ScAl [Fd-3m, No. 227] was studied in DFT-r2SCAN, where its density of states N(E) averaged over approximately EF ± 0.2 eV equals 1.117 states/eV per atom and its Fermi velocity averaged over the Fermi surface equals 3.344 10⁵ m/s.
Within PET-OMat-S (machine-learned potential), Y2GaN3 [I4/mmm] (remark: without LO-TO splitting) is found to have a highest Γ-point phonon frequency of 694 cm⁻¹.